pyrite PtN2, +2.4% biaxial strain in (001), no Poisson relaxation / PBEsol / calculated E_gap: 1.15 eV
PdAu4Sn intermetallic in C2/m, no. 12, biaxially strained by +1.5% in the (010) plane / PBEsol (remark: without LO-TO splitting) / top zone-centre optical mode: 145 cm^-1
Y2HfC3 in I4/mmm / PBEsol / electron-phonon resistivity at 300 K: 16.3 μΩ·cm
calcium palladium nitride (CaPdN) in P4/mmm, no. 123 / r2SCAN / volume per atom: 16.3 Å³ per atom
cesium beryllium arsenide (CsBe4As3) in P4/mmm, no. 123 / M08-HX / calculated E_gap: 3.14 eV
lanthanum aluminum hydride (LaAlH6) in Fm-3m, no. 225 / GW (G₀W₀@HSE06) / calculated lowest direct bandgap: 5.211 eV
RbCdCl2Br in P4/mmm, no. 123 / AM05 / highest Gamma-point phonon wavenumber of the calculated cell: 253.0 cm^-1
V5Pt3 in P-4m2 / r2SCAN (remark: without LO-TO splitting) / top zone-centre optical mode: 295 cm^-1
CuSnBi intermetallic in F-43m, no. 216 / r2SCAN / formation energy: 0.16 eV/atom
CsSbSTe in R3m / PBEsol / volume per atom: 32.9 Å³ per atom
BaPdAgGa in R3m / HSE12s / C13: 26.62 GPa / C33: 66.02 GPa / C44: 12.20 GPa / Voigt-Reuss-Hill Poisson ratio ν_VRH: 0.338 / polycrystalline longitudinal sound velocity: 3.217 km/s / transverse wave speed c_T in a polycrystalline solid: 1.592 km/s
B3N2P in I-4m2, no. 119, +4.5% uniaxial strain parallel to [100] / GW (G₀W₀@PBE) / calculated E_gap: 2.00 eV
CSe in Pnma, no. 62 / TASK / calculated E_gap: 3.69 eV
SrLaPTe in R3m, no. 160 / PBEsol (remark: doubtful) / low-frequency dielectric constant: 19.2
lithium scandium nickel germanide (LiScNiGe) in F-43m, no. 216 / WC / harmonic mean of the directional hole effective masses: 0.391 m₀
Cu3Au-type Ni3Sn, biaxially strained by -1.5% in the (001) plane / OFR2 / electronic DOS in a window of about ±0.2 eV centered on the Fermi energy: 0.655 states/eV per atom / avg. Fermi velocity v_F: 1.541 10⁵ m/s / strain energy: 4.930 meV per atom / avg. in-plane stress (+ = tension): -4.528 GPa